With r²SCAN, we obtain for Pt on Al's site in α-Al2O3 (R-3c) (charge -3) (remark: such values missed their lab check, which had only other elements) an initial-state Al 2p binding-energy shift from the perfect crystal (one atom 2.4 Å from the defect's centre) of -0.99 eV, an initial-state Al 2p binding-energy shift from the perfect crystal (one atom 2.7 Å from the defect's centre) of -1.08 eV, an initial-state Al 2p binding-energy shift from the perfect crystal (one atom 2.8 Å from the defect's centre, the lower in value of 2 sorts there) of -0.95 eV, an initial-state Al 2p binding-energy shift from the perfect crystal (one atom 2.8 Å from the defect's centre, the higher in value of 2 sorts there) of -0.66 eV, an initial-state Al 2p binding-energy shift from the perfect crystal (one atom 3.0 Å from the defect's centre) of -1.42 eV and an initial-state Al 2p binding-energy shift from the perfect crystal (one atom 3.4 Å from the defect's centre) of -1.60 eV. Calculations on a nitrogen substitutional on oxygen in rhombohedral LaAlO3 (net charge +3 e) with r²SCAN (remark: such values missed their lab check, which had only other elements) yield an initial-state Al 2p binding-energy shift from the perfect crystal (one atom 1.9 Å from the defect's centre) of 0.22 eV, an initial-state La 3d binding-energy shift from the perfect crystal (one atom 2.6 Å from the defect's centre, the lower in value of 2 sorts there) of -0.34 eV, an initial-state La 3d binding-energy shift from the perfect crystal (one atom 2.6 Å from the defect's centre, the higher in value of 2 sorts there) of 0.46 eV, an initial-state Al 2p binding-energy shift from the perfect crystal (one atom 2.6 Å from the defect's centre) of 0.41 eV, an initial-state La 3d binding-energy shift from the perfect crystal (one atom 3.2 Å from the defect's centre) of 0.25 eV and an initial-state La 3d binding-energy shift from the perfect crystal (one atom 3.3 Å from the defect's centre) of 0.31 eV. With r²SCAN, we obtain for a silver substitutional on aluminum in 2H-AlN (net charge -2 e) (remark: such values missed their lab check, which had only other elements) an initial-state Al 2p binding-energy shift from the perfect crystal (mean over 3 atoms 3.0 Å from the defect's centre) of -1.02 eV, an initial-state Al 2p binding-energy shift from the perfect crystal (mean over 6 atoms 3.1 Å from the defect's centre) of -1.17 eV and an initial-state Al 2p binding-energy shift from the perfect crystal (mean over 2 atoms 3.2 Å from the defect's centre) of -1.13 eV.